Calculated properties

Task: estimate the ωB97M-V without VV10//ωB97X-D3(BJ) result for gaseous AlMe2(OMe) (name: methoxodimethylaluminium) (remark: not checked against measurements).
Answer: isotropic static electronic polarizability 10.2 Å³

Q: What does ωB97M-V without VV10//ωB97X-D3(BJ) give for gaseous Se(CF3) (name: (trifluoromethyl)selenium) (remark: not checked against measurements)?
A: The isotropic static electronic polarizability is 6.31 Å³.

Q: What does ωB97M-V without VV10//ωB97X-D3(BJ) give for gaseous TiCl3(NH3) (name: amminetrichlorotitanium) (remark: not checked against measurements)?
A: The isotropic static electronic polarizability is 14.0 Å³.

Task: estimate the ωB97M-V without VV10//ωB97X-D3(BJ) result for gaseous GeH(NMe2) (name: (dimethylamido)hydridogermanium) (remark: not checked against measurements).
Answer: isotropic static electronic polarizability 10.6 Å³

Task: estimate the ωB97M-V without VV10//ωB97X-D3(BJ) result for gaseous HfF(OH)2 (name: fluorodihydroxohafnium) (remark: not checked against measurements).
Answer: isotropic static electronic polarizability 8.60 Å³

Task: estimate the ωB97M-V without VV10//ωB97X-D3(BJ) result for gaseous Hf(OH)2 (name: dihydroxohafnium) (remark: not checked against measurements).
Answer: isotropic static electronic polarizability 11.9 Å³

Q: What does ωB97M-V without VV10//ωB97X-D3(BJ) give for gaseous Rh(PF3)4 (name: tetrakis(trifluorophosphine)rhodium) (remark: not checked against measurements)?
A: The isotropic static electronic polarizability is 19.9 Å³.

Task: estimate the ωB97M-V without VV10//ωB97X-D3(BJ) result for gaseous SiH3(iPr) (name: isopropylsilane) (remark: not checked against measurements).
Answer: isotropic static electronic polarizability 10.1 Å³